Computed values

Compound, System, Theory, Remark, ¹⁷O quadrupole coupling C_Q (eQV_zz/h) [MHz]
low-density a-InGaZnO₄ model with ρ = 4.75 g·cm⁻³, "O atom (bonded to 2 In and 1 Ga; 2.96 Å from the defect) at an O vacancy holding one H (charge +1; as H on metal; the missing O was bonded to 2 In and 1 Zn; nearest metals In at 2.1 Å, Zn at 2.5 Å, In at 2.6 Å, Zn at 2.9 Å and Zn at 3.7 Å)", HSE06 on r²SCAN geometries, such values missed their lab check; a learned potential made the glass, 6.56
amorphous indium gallium zinc oxide with an atomic ratio of In:Ga:Zn = 4:2:3, "O atom (bonded to 2 In, 1 Ga and 1 Zn; 3.15 Å from the defect) at interstitial H (charge -1; as a hydroxyl; nearest metals In at 2.6 Å, In at 2.7 Å, In at 3.0 Å, Zn at 3.0 Å and In at 3.2 Å)", HSE06 on r²SCAN geometries, "such values missed their lab check; a learned potential made the glass; metals trap two of the electrons, and in HSE06 such forms are almost never as stable as charge +1", -2.61